PET-OMat-S (machine-learned potential) gives GdIn3Yb2 (space group P-3m1) (remark: doubtful: the cell and its end members may not have kept one structure) an enthalpy of mixing ΔH_mix from the Pm-3m end members YbIn and GdIn of 1.075 meV atom⁻¹.